Calculated properties

CaCu2O3 in Pmmn, Li substituting for Cu, 1 in 8 by DFT (PBE) => electronic DOS in a window of about ±0.4 eV centered on the Fermi energy 0.273 states/eV per atom
IrPd2NiGe2 in #129, In_Pd (9-fold site), 25% In by r²SCAN+SOC => electronic DOS in a window of about ±0.4 eV centered on the Fermi energy 0.320 states/eV per atom
Li5Al4 in #164, Zn_Al (next to 4 Al and 10 Li), 1 in 16 by DFT (PBE) => electronic DOS in a window of about ±0.4 eV centered on the Fermi energy 0.174 states/eV per atom
Hf4Zr3Sn in #25 by DFT (PBEsol) => electronic DOS in a window of about ±0.4 eV centered on the Fermi energy 0.990 states/eV per atom
TaWS3Te in P3m1, neutral S interstitial, 24-atom cell by rev-vdW-DF2 => electronic DOS in a window of about ±0.4 eV centered on the Fermi energy 0.557 states/eV per atom
D019 WIr3 by DFT (PBEsol) => electronic DOS in a window of about ±0.4 eV centered on the Fermi energy 0.553 states/eV per atom
WPt6Al6 in Cm by DFT (PBEsol) => electronic DOS in a window of about ±0.4 eV centered on the Fermi energy 0.401 states/eV per atom
Zr2TiPtSi4 in Pm, As substituting for Si (site 2 of 4), under -2% of biaxial strain in the (001) plane (on the ordered crystal's own axes), 12.5% As by DFT (PBEsol) (remark: doubtful: the average over energy may be far from the value at the Fermi level itself, and can even change the other way) => electronic DOS in a window of about ±0.4 eV centered on the Fermi energy 0.538 states/eV per atom
WSiC2 in #156 by vdW-DF-C09 => electronic DOS in a window of about ±0.4 eV centered on the Fermi energy 0.343 states/eV per atom
NbWSe4 in P-6m2, under -2.4% of biaxial strain in the (0001) plane by r²SCAN+rVV10 => electronic DOS in a window of about ±0.4 eV centered on the Fermi energy 0.400 states/eV per atom
HfTiMo2Si4 in #12 by r²SCAN+D3(BJ)-ATM => electronic DOS in a window of about ±0.4 eV centered on the Fermi energy 0.325 states/eV per atom
NbCo3 in #123, under -2% of biaxial strain in the (001) plane by revPBE => electronic DOS in a window of about ±0.4 eV centered on the Fermi energy 1.073 states/eV per atom
ZrCr2N3 in #69, neutral V_Zr, 24-atom cell by DFT (PBEsol) => electronic DOS in a window of about ±0.4 eV centered on the Fermi energy 0.331 states/eV per atom, total spin magnetic moment of the cell 0.010 μB, maximum atom-resolved spin moment 2.028 μB
TiP in #194, neutral H_i, 32-atom cell by DFT (PBE) => electronic DOS in a window of about ±0.4 eV centered on the Fermi energy 0.388 states/eV per atom
rock-salt SnC, Ga_Sn, 1 in 16 by r²SCAN+D3(BJ) (remark: doubtful) => electronic DOS in a window of about ±0.4 eV centered on the Fermi energy 0.339 states/eV per atom
Ti8V2C3N3 in #156 by DFT (PBEsol) => electronic DOS in a window of about ±0.4 eV centered on the Fermi energy 0.653 states/eV per atom
LiTi3S6 in P-3m1 by DFT (PBEsol) => electronic DOS in a window of about ±0.4 eV centered on the Fermi energy 0.346 states/eV per atom
GaAl5N3As3 in #156 by DFT (PBE) => electronic DOS in a window of about ±0.4 eV centered on the Fermi energy 0.085 states/eV per atom
Ca2P in #166, O_P, under -1% of biaxial strain in the (0001) plane, 8.33% O by DFT (PBE) => electronic DOS in a window of about ±0.4 eV centered on the Fermi energy 0.496 states/eV per atom
TiNbCuAl5 in P4/mmm by optB88-vdW => electronic DOS in a window of about ±0.4 eV centered on the Fermi energy 0.700 states/eV per atom
NbWS3Se in P3m1, As substituting for Se, 25% As by r²SCAN+D3(BJ) (remark: doubtful) => electronic DOS in a window of about ±0.4 eV centered on the Fermi energy 0.502 states/eV per atom
L10 NiFe in P4/mmm, neutral B interstitial, 32-atom cell by r²SCAN+rVV10 => electronic DOS in a window of about ±0.4 eV centered on the Fermi energy 0.557 states/eV per atom, spin polarisation near the Fermi level -50.26 %, total spin magnetic moment of the cell 54.21 μB, maximum atom-resolved spin moment 2.914 μB
RuTe2 in #205, neutral O_i, 24-atom cell by r2SCAN meta-GGA => electronic DOS in a window of about ±0.4 eV centered on the Fermi energy 0.079 states/eV per atom
TaNb2CN2 in #156 by r2SCAN meta-GGA => electronic DOS in a window of about ±0.4 eV centered on the Fermi energy 0.377 states/eV per atom
hexagonal Pd2Si by LAK => electronic DOS in a window of about ±0.4 eV centered on the Fermi energy 0.212 states/eV per atom
B2 RuAl, neutral V_Al, 32-atom cell by DFT (PBE) => electronic DOS in a window of about ±0.4 eV centered on the Fermi energy 0.845 states/eV per atom
Ni4AgCuSn2 in #166, Co_Ni (next to 1 Ag, 3 Cu, 6 Ni and 4 Sn), under +1.6% of biaxial strain in the (0001) plane ({111} on the underlying cubic axes), 25% Co by r2SCAN meta-GGA => electronic DOS in a window of about ±0.4 eV centered on the Fermi energy 0.500 states/eV per atom, spin polarisation near the Fermi level -14.94 %, total spin magnetic moment of the cell 2.014 μB, maximum atom-resolved spin moment 1.693 μB
Ta4NbN5 in #187, neutral Nb_Ta (site 2 of 2), 40-atom cell by r2SCAN meta-GGA (remark: doubtful: the average over energy may be far from the value at the Fermi level itself, and can even change the other way) => electronic DOS in a window of about ±0.4 eV centered on the Fermi energy 0.049 states/eV per atom
SnSi4CGe4 in #8, neutral Si_Ge (site 2 of 4), 30-atom cell by DFT (PBE) => electronic DOS in a window of about ±0.4 eV centered on the Fermi energy 0.108 states/eV per atom
LuBa2Cu3O6 in #123 by r2SCAN meta-GGA (remark: doubtful) => electronic DOS in a window of about ±0.4 eV centered on the Fermi energy 0.329 states/eV per atom
TaNbC2 in #187 by r²SCAN+rVV10 => electronic DOS in a window of about ±0.4 eV centered on the Fermi energy 0.718 states/eV per atom
Ru3Rh in P-6m2 by r2SCAN meta-GGA => electronic DOS in a window of about ±0.4 eV centered on the Fermi energy 0.856 states/eV per atom